When the point defect V_Pt⁰ in tetragonal BaPtZn3 (I4mm, #107) (25-atom simulation cell) is calculated with r2SCAN+SOC, the N(E) within ~0.4 eV of EF is 0.503 states/eV per atom.

When the point defect Ag_Au⁰ (site 4 of 4) in triclinic PdAu7Ag4 (P-1, #2) (24-atom simulation cell) is calculated with OFR2, the N(E) within ~0.4 eV of EF is 0.277 states/eV per atom.